## InSb (indium antimonide) in R-3m
HSE results
density of states within about 0.2 eV of the Fermi level: 0.503 states/eV per atom
mean Fermi velocity: 11.68 10⁵ m/s

## Y3Ru2Pb in P4/mmm
WC results
density of states within about 0.2 eV of the Fermi level: 0.606 states/eV per atom